When Ca₁₀Ge₁₆B₆O₅₁ (Pba2) is calculated with revPBE+D3, the unit-cell edge length a is 15.202 angstrom, the b is 26.507 angstrom and the lattice parameter c is 4.748 angstrom.
We ran OFR2 on rock-salt SnTe (Fm-3m) and found that its unit-cell edge length a is 6.292 angstrom. When SnTe (Fm-3m) is measured, a = 6.328 Å.